Q: What does transition-state theory on PBEsol give for a single adatom of Zn at a step of type A (square microfacet) on Hf(0001) (remark: the same calculation in r2SCAN+rVV10 missed its lab check on barriers)?
A: The rate per path of hopping along the step's foot (25 °C) is 330000 s⁻¹, the rate per path of hopping along the step's foot (100 °C) is 8.6e+06 s⁻¹, the rate per path of hopping along the step's foot (250 °C) is 3.5e+08 s⁻¹ and the rate per path of hopping along the step's foot (400 °C) is 2.7e+09 s⁻¹.

Q: What does transition-state theory on r2SCAN+rVV10 give for Mo/Os(0001) (single adatom, B step, triangular microfacet) (remark: this method missed its lab check on barriers)?
A: The rate per path of hopping along the step's foot (25 °C) is 0.10 s⁻¹, the rate per path of hopping along the step's foot (100 °C) is 48 s⁻¹, the rate per path of hopping along the step's foot (250 °C) is 55000 s⁻¹ and the rate per path of hopping along the step's foot (400 °C) is 2.7e+06 s⁻¹.

Q: What does transition-state theory on RPBE give for a single adatom of Bi at a step of type A (square microfacet) on Co(0001) (remark: the same calculation in r2SCAN+rVV10 missed its lab check on barriers)?
A: The rate per path of hopping along the step's foot (25 °C) is 6.9e+07 s⁻¹, the rate per path of hopping along the step's foot (100 °C) is 5.1e+08 s⁻¹, the rate per path of hopping along the step's foot (250 °C) is 5.1e+09 s⁻¹ and the rate per path of hopping along the step's foot (400 °C) is 1.8e+10 s⁻¹.

Q: What does transition-state theory on r2SCAN+rVV10 give for an isolated Cu adatom at a close-packed step edge of Au(100) (remark: this method missed its lab check on barriers)?
A: The rate per path of hopping along the step's foot (25 °C) is 1500 s⁻¹, the rate per path of hopping along the step's foot (100 °C) is 120000 s⁻¹, the rate per path of hopping along the step's foot (250 °C) is 1.8e+07 s⁻¹ and the rate per path of hopping along the step's foot (400 °C) is 3e+08 s⁻¹.